[PBEsol on HSE06 geometries] α-Al2O3 (R-3c), substitutional iridium impurity at the aluminum site (Ir_Al), charge +3, spin 3/2, about C3 symmetry, nucleus: O with 1 Ir at 1.87 Å and 3 Al at 1.93 to 2.12 Å, 1.87 Å from the atom with the most spin, mean of 3 alike: isotropic ¹⁷O hyperfine coupling a = -3.73 MHz, axial ¹⁷O hyperfine coupling b (A∥ = a + 2b) = 7.61 MHz, quadrupole coupling eQVzz/h of ¹⁷O = -3.61 MHz, net spin on the atom (in its Voronoi cell) = 0.282 electrons
[hybrid DFT (HSE06)] monoclinic HfO2, substitutional niobium impurity at the hafnium site complexed with a substitutional strontium impurity at the hafnium site (Nb_Hf–Sr_Hf), charge -2, spin 1/2, about C1 symmetry, nucleus: O with 1 Hf at 1.98 Å, 1 Nb at 1.99 Å and 1 Sr at 2.43 Å, 1.99 Å from the atom with the most spin: isotropic ¹⁷O hyperfine coupling a = 3.77 MHz, axial ¹⁷O hyperfine coupling b (A∥ = a + 2b) = -5.43 MHz, net spin on the atom (in its Voronoi cell) = 0.044 electrons, net p spin on the atom (in its PAW sphere) = 0.011 electrons